With M08-HX, we obtain for ditin trioxide in No. 12 a theoretical smallest valence-to-conduction band gap at the same k-point of 5.403 eV.